formula & method & remark & Schottky barrier height for electrons [eV] & Schottky barrier height for holes [eV] \\
\hline
Tb on InAlAs2(001) & r2SCAN with HSE06 band edges & this method failed a lab check: a barrier's change between two contacts on one III–V crystal; this method failed a lab check: a barrier's change between two nitrides or other such compounds on Si or Ge; 4f levels left out & 0.0526 & 1.31 \\
monoclinic ScAl3N4(010) [wurtzite (11-20)] with a cubic Cu(111) overlayer & r2SCAN+rVV10 with HSE06 band edges & this method failed a lab check: a barrier's change between two metals on one substrate & 2.47 & 2.57 \\
hexagonal SrCuAs(11-20) with a hexagonal Er(10-10) overlayer, fit 3 & r2SCAN+rVV10 with HSE06 band edges & this method failed a lab check: a barrier's change between two metals on one substrate; 4f levels left out & 0.338 & 0.186 \\
Im-3m W(100) on Fm-3m MgO(100) & r2SCAN+rVV10 with HSE06 band edges & this method failed a lab check: a barrier's change between two metals on one substrate & 2.37 & 4.32 \\
tetragonal Cu2CdSnS4(001) with a cubic NdS(100) overlayer & r2SCAN+rVV10 with HSE06 band edges & this method failed a lab check: a barrier's change between two metals on one substrate; 4f levels left out & 0.223 & 0.847 \\
Fm-3m Ag(111) on Pnma K2SO4(100) & r2SCAN+rVV10 with HSE06 band edges & this method failed a lab check: a barrier's change between two metals on one substrate & 4.33 & 3.25 \\
phosphorene monolayer on a Tl(0001) electrode & r2SCAN+rVV10 with HSE06 band edges & this method failed a lab check: a barrier's change between two contacts, against spectra & 0.290 & 1.23 \\
hexagonal MoS2(0001) with a hexagonal Lu(0001) overlayer & r2SCAN+rVV10 with HSE06 band edges & this method failed a lab check: a barrier's change between two metals on one substrate & 0.565 & 0.881 \\